Simulation summary

Formula & System & Functional & Remark & Result \\
\hline
a Si vacancy with added H near the interface of SiO2 on Si0.75Ge0.25(001) strained to Si & 3.5 Å into the Si0.75Ge0.25 from interface 1 & r²SCAN & one site in one model; one charge is only metastable; the defect moves or rebonds away from this site; the same calculation in HSE06 missed its lab check & transition level above valence band of Si0.75Ge0.25 (+1/0) -0.38 eV \\
silicon vacancy near the interface of HfO$_{2}$/SiO$_{2}$ on Si$_{0.75}$Ge$_{0.25}$(001) coherently strained to Si & 1.6 Å into the Si0.75Ge0.25 from interface 4, the lower (001) face of Si0.75Ge0.25 against SiO2, at a site bonded to 4 Si & r²SCAN & one site in one model; includes a wider rearrangement of the stack; not converged with the cell's size; the same calculation in HSE06 missed its lab check & transition level above valence band of Si0.75Ge0.25 (0/-1) 0.22 eV \\
Zn on Si's site near the interface of pseudomorphic Si0.75Ge0.25 on Si(001) & 2.0 Å into the Si from interface 1, at a site bonded to 4 Si & r²SCAN & one site in one model; one charge is only metastable; the same calculation in HSE06 missed its lab check & transition level above valence band of Si0.75Ge0.25 (0/-1) -0.04 eV \\